Calculated properties

interstitial O near the a-HfO₂/a-InGa₃Zn₂O₈ interface (5.9 Å into the amorphous InGa3Zn2O8 from interface 1, bonded to 1 Ga + 1 O + 1 Zn at charge 0, bonded to 3 Ga at charge -2) was studied in r²SCAN (remark: one site in one model; shallow levels aren't counted; includes a wider rearrangement of the stack; its depth differs with its charge), where its lowest-formation-energy charge state with the Fermi level at the valence band edge of amorphous InGa₃Zn₂O₈ equals 0.00 e and its q(EF = E_CBM), a-InGa₃Zn₂O₈ equals -2 e.
Within PBEsol ΔSCF on HSE06 geometries, an O atom (bonded to 2 Si at 1.62 to 1.64 Å with an angle of 150°; 2.0 Å from the defect's centre; at the Si0.5Ge0.5/SiO2 interface at the channel's lower face) at a Si dangling bond (backed by one Ge, one O and one Si) with added F (charge 0; 0.2 Å into the amorphous SiO2 from the Si0.5Ge0.5/SiO2 interface at the channel's lower face) in a stack of HfO₂/SiO₂ on Si₀.₅Ge₀.₅(001) pseudomorphically strained to Si (remark: atoms' shifts narrowly missed their lab check; one small model of the interface; the alloy is an ordered stand-in) is found to have an O 1s core-level shift (CLS) referenced to the mean binding energy within the a-SiO₂ on the channel's upper side in the absence of the defect of -1.08 eV, an initial-state ΔEB of O 1s relative to the mean line in amorphous SiO₂ on the channel's upper surface without the defect of -0.06 eV and a final-state contribution to the O 1s core-level shift, referenced to the mean line in the defect-free amorphous SiO₂ on the channel's upper face of -1.02 eV.
Within r2SCAN on HSE06 geometries, La on Zr's site in ZrSiO4 (I41/amd) (charge +1, spin 1, about C1 symmetry, nucleus: O with 1 Si at 1.65 Å and 1 Zr at 2.11 Å, with the most spin) (remark: the defect's images may have set the spin's place; in a test radical the isotropic part was over 25% off the all-electron value) is found to have an a_iso(¹⁷O) of -39.3 MHz and a ¹⁷O dipolar hyperfine coupling T (A∥ = a_iso + 2T) of -40.0 MHz.
interstitial H near the a-HfO₂/a-SiO₂ interface (within amorphous HfO₂, 4.0 Å off interface 1, attached to 1 O in charge state q = +2, to 3 Hf in charge state q = -1) was studied in r²SCAN (remark: one site in one model; one charge is only metastable; the glass itself may hold the carrier; the H stays a proton, with its electrons on the stack's own atoms; the same calculation in HSE06 missed its lab check), where its +1/0 CTL referenced to the VBM of amorphous HfO₂ equals 4.78 eV.
Within ωB97M-V/SMD//B3LYP-D4, neutral Ge–O bond hydrolysis in Ge(OH)₃–OGe(OH)₃ (GeO₂ cluster model) in water (associative route in pure H₂O, 2 explicit waters in addition to the reactants) (remark: this method missed its lab check) is found to have a free energy of the pre-reaction complex with respect to the isolated reactants at 25 °C of 6.7 kJ/mol, a free energy of the Ge–O bond-forming transition state TS1 relative to the isolated reactants at 25 °C of 29.6 kJ/mol, a Gibbs free energy of the first intermediate (adduct) relative to the separated reactants at 25 °C of 25.0 kJ/mol, a G_rel of intermediate 2 (adduct, 25 °C, reference: reactants at infinite separation) of 59.5 kJ/mol and a Gibbs free energy of the product complex relative to the separated reactants at 25 °C of 10.7 kJ/mol.
the surface reaction C₂H₄_ads → CH₂CH_ads + H_ads on HfN(100), Hf/N termination was studied in r2SCAN+rVV10//rev-vdW-DF2 (remark: not checked against measurements), where its surface reaction energy ΔE, each adsorbate in its own cell equals 0.28 eV.
Pt at the Zr position in ordered Hf₀.₅Zr₀.₅O₂ (P2₁) (ordered alloy) was studied in HSE (remark: spin-orbit coupling matters here, and is left out; less sure for a partly filled d or f shell; the carriers may be the host's own; a charge may not be stable; the host's gap may be too narrow), where its (3+/+) level relative to the valence band maximum equals 0.78 eV and its (3+/+) level's depth below the conduction band minimum equals 4.95 eV.
Within r2SCAN on HSE06 geometries, an O–C defect pair (O_N–C_N) in h-BN (P6₃/mmc) (at the measured lattice, charge +1, spin 1/2, about Cs symmetry, nucleus: B with 2 N at 1.43 Å and 1 C at 1.52 Å, 1.52 Å from the atom with the most spin) is found to have a CQ(¹¹B) of 4.13 MHz and a Voronoi atomic spin population ρ of 0.018 electrons.
A surface O atom (bonded to H and 2 La, and to Hf of the adsorbate; 0.2 Å above the adsorbate-free surface's top heavy atom) beside the adsorbed product of the step O-Hf(NEtMe)3* + H2O → O-Hf(NEtMe)2(OH)* + HNEtMe (earlier: Hf(NEtMe)4 binds at O-H and loses NEtMe as HNEtMe) on hexagonal La₂O₃(0001) hydroxylated to 10.0 OH groups/nm² (surface concentration Γ = 0.83 nm⁻²) was studied in r2SCAN ΔSCF on r2SCAN+rVV10 geometries (remark: its lab check passed, but had no case like this; one of several forms of this termination; the surface is metastable, as it has a lower form; the product may have lower forms; a little less sure, as it converged slowly), where its EB(O 1s) (adsorbate-free surface E_vac = 0, calibrated to one experimental line) equals 535.10 eV.
the sublimation La2(C2H12B2N)6(s) → La2(C2H12B2N)6(g) (C2H12B2N has SMILES [BH3-][N+]([BH3-])(C)C) (molecular crystal, space group Pna21, 4 formula units per primitive cell, hypothetical packing copied from the Y analogue) was studied in rev-vdW-DF2 (remark: this method missed its lab check on differences between like compounds; this functional's sublimation energies depend on the pseudopotentials), where its ΔE_sub (static, no vibrations) equals 181.8 kJ/mol, its enthalpy of sublimation at 298 K, estimated as the static sublimation energy minus 2RT equals 176.8 kJ/mol, its rigid-molecule static sublimation energy (in-crystal molecular geometry) equals 214.7 kJ/mol and its monomer relaxation energy E(optimized) − E(crystal geometry) equals -32.9 kJ/mol.
a single Zr adatom at a B-type step on Zr(0001) was studied in transition-state theory on r2SCAN+rVV10 with PBEsol's prefactor (remark: this method missed its lab check on barriers; the slab's magnetism may be an artefact), where its hopping rate per path for step descent at 25 °C equals 1.8e-12 s⁻¹, its hopping rate per path for step descent at 100 °C equals 1.1e-07 s⁻¹, its hopping rate per path for step descent at 250 °C equals 0.034 s⁻¹ and its hopping rate per path for step descent at 400 °C equals 37 s⁻¹.
Within r2SCAN+rVV10, the band of the Al-O stretch of OH bonded to two Al (mixed with the bend of OH bonded to two Al; one mode per cell) at the reacting site before the step O-H* + (O)2MoF4* → (O)3MoF3* + HF (earlier: MoF6 binds at O-H and loses F as HF, then the grafted group loses F as HF to another O-H) on hydroxylated (0001) surface of α-Al₂O₃ at a bridging OH coverage of 15.3 nm⁻² (1.4 nm² surface cell) (remark: less sure, as it couples to atoms that were held) is found to have a contribution of the assigned motion to the band of 50 %.